SrCaPtAu [F-43m], (110) surface, 5.1 Å film
functional: HSE06 hybrid DFT
theoretical band gap: 0.0 eV

RuPt6Pd [P4/mmm], Co substituting for Pd, 1 in 4
functional: r2SCAN meta-GGA
remark: doubtful: the cells may be in different spin or electronic states, so their differences needn't come from the stated change
electronic density of states near the Fermi level (within about 0.4 eV): 1.266 states/eV per atom

V3Co7 [C2/m]
functional: r2SCAN meta-GGA
ΔHf: 0.0 eV per atom

Sr3GeO [Pnma], Si substituting for Ge, 1 in 8
functional: r2SCAN meta-GGA
unit-cell parameter a: 7.154 Å
b lattice parameter: 10.11 Å
c-axis length: 7.130 Å
avg. dopant–NN distance (8 neighbors): 3.374 Å
per-atom volume change ΔV/V0: -0.064 %

monoclinic NiCu₄Al₂ [Cm]
functional: HSEsol
theoretical band gap: 0.0 eV

tetragonal LaRhP [I4₁md]
functional: PET-MAD-S 1.6 (machine-learned potential)
cell volume per atom: 21 Å³/atom

Sc6WO12 [R-3], Na substituting for Sc, 16.7% Na
functional: DFT (PBEsol)
total magnetization of the cell: 2 Bohr magnetons
maximum local spin moment: 0.449 Bohr magnetons

Sn3SiGe4C8 [Fmm2]
functional: HSE06 hybrid DFT
theoretical band gap: 2.2 eV

tetragonal YPtAg₂ [I4/mmm]
functional: r2SCAN meta-GGA
electronic density of states near the Fermi level (within about 0.4 eV): 0.290 states/eV per atom

hexagonal Lu₃Ni₂PdPb₃ [P6̄2m]
functional: r2SCAN meta-GGA
density: 12.26 g/cm³
average nearest-neighbour interatomic distance: 2.813 Å
unit-cell parameter a: 7.423 Å
c-axis length: 3.890 Å
average distance d_avg from Ni to the 9 nearest atoms: 2.893 Å
average distance d_avg from Pd to the 9 nearest atoms: 2.879 Å

orthorhombic CdZn₃STe₃ [Amm2]
functional: DFT (PBEsol)
remark: doubtful
average high-frequency dielectric constant: 8.719
long-wavelength index of refraction (isotropic average): 2.953

KLaNb2O6 [I-42m], (100) surface, 5.6 Å film
functional: r2SCAN meta-GGA
electronic density of states near the Fermi level (within about 0.2 eV): 0.516 states/eV per atom

tetragonal Co₂ZnAl₃ [P4/mmm], (110) surface, d_slab = 6.1 Å
functional: r2SCAN+rVV10
remark: doubtful
DOS spin polarization near EF: -4.00 %

cubic Fe₂Al₃Si [Fd3̄m], Cu_Al defect, 1 of 12 replaced
functional: HSE06 hybrid DFT
substitution energy: 0.7 eV

orthorhombic WTi₂O₆ [C222], Nb_W defect, 1 of 4 replaced
functional: DFT (PBEsol)
electronic density of states near the Fermi level (within about 0.4 eV): 0.512 states/eV per atom
DOS spin polarization near EF: 7.51 %
total magnetization of the cell: 3.86 Bohr magnetons
maximum local spin moment: 0.297 Bohr magnetons

tetragonal Rh₄NiIn₅ [P4/mmm]
functional: MACE-MPA-0 (machine-learned potential)
Hill shear modulus: 43.76 GPa
Young's modulus E in the Hill approximation: 118.6 GPa
elastic modulus C11: 165.0 GPa
elastic modulus C12: 122.8 GPa
elastic modulus C13: 122.7 GPa
elastic modulus C33: 164.1 GPa

trigonal Mo₂Al [P3̄m1], (101̄1) surface, d_slab = 6.6 Å
functional: r2SCAN meta-GGA
surface formation energy: 2.5 J m-2

tetragonal YPt₂Cu [I4/mmm]
functional: MACE-MPA-0 (machine-learned potential)
elastic modulus C44: 56.20 GPa
Poisson's ratio (Voigt–Reuss–Hill average): 0.340
longitudinal acoustic velocity (polycrystalline average): 4.033 km/s
polycrystalline transverse sound velocity: 1.988 km/s
Debye temperature (elastic): 256.7 K

tetragonal Ti₄TaRu₃Al₂ [P4mm]
functional: PET-MAD-S 1.6 (machine-learned potential)
remark: doubtful: it relaxed to a cell whose proportions differ from the given one's by over 8%
Hill shear modulus: 63.89 GPa
Young's modulus E in the Hill approximation: 168.7 GPa
elastic modulus C11: 236.1 GPa
elastic modulus C12: 125.7 GPa
elastic modulus C13: 125.8 GPa
elastic modulus C33: 190.3 GPa

hexagonal ScSe (scandium monoselenide) [P6̄m2], (112̄0) surface, d_slab = 5.4 Å
functional: r2SCAN meta-GGA
average nearest-neighbour interatomic distance: 2.671 Å
film thickness measured between the outermost atomic centers: 4.007 Å
min. internuclear distance: 2.622 Å

LaZr7Si4 [Imma], far pair
functional: HSE06 hybrid DFT
electronic density of states near the Fermi level (within about 0.4 eV): 0.558 states/eV per atom

Ag2HgSiOTeSe2 [Cm]
functional: HSE06 hybrid DFT
mixing energy relative to Ag₂HgSiOTe₃ and Ag₂HgSiOSe₃ in the Cm structure: 11.01 meV/atom

monoclinic Tl₅Cl₃Br₂ [C2/m], (010) surface, d_slab = 8.8 Å
functional: HSE06 hybrid DFT
ionization energy: 6.0 eV

ScAuCuGa [F-43m], (110) surface, 11.2 Å film
functional: DFT-LDA
E_vac − EF: 4.3 eV

monoclinic FeSeS [P2₁/c], Cl_S defect, 1 of 8 replaced
functional: WC
remark: doubtful: it includes the strain energy of another functional's geometry
substitution energy: 1.0 eV

cubic Cs₂CaMnF₆ [Fm3̄m], neutral V_Cs defect, 30-atom simulation cell
functional: DD-PBE0
remark: doubtful: the run may have ended in a false, metastable or unconverged electronic or spin state
theoretical largest eigenvalue gap in the neighborhood of the Fermi level: 5.865 eV
theoretical E_LUMO − E_HOMO: 0.000 eV

ferroelectric lithium niobate, Ag_Li defect, 1 of 8 replaced
functional: AM05
remark: doubtful: it includes the strain energy of another functional's geometry
substitution energy: 4.1 eV

Sr3V2O8 [R-3m], Ir substituting for Sr (10-fold site), 1 in 6
functional: DFT (PBEsol)
total magnetization of the cell: 3 Bohr magnetons

orthorhombic Ag₂ZnSnS₄ (silver zinc tin sulfide) [Pmc2₁]
functional: r2SCAN-L
remark: doubtful: it includes the strain energy of another functional's geometry
ΔHf: -0.4 eV per atom

namansilite (NaMnSi₂O₆), (110) surface, d_slab = 12.6 Å
functional: DFT (PBEsol)
electron affinity: 5.1 eV

CuBiSeTe, neutral Se-on-Cu antisite in a sheet, 32-atom cell
functional: DFT-LDA
remark: doubtful: the moment doesn't fit the electron count, so bands are partly filled on this k-mesh
total magnetization of the cell: 0.738 Bohr magnetons
maximum local spin moment: 0.122 Bohr magnetons

trigonal HfZr₂TiN₄ [P3m1], (112̄0) surface, d_slab = 4.6 Å
functional: MS1
remark: doubtful: it includes the strain energy of another functional's geometry
surface formation energy: 2.4 J m-2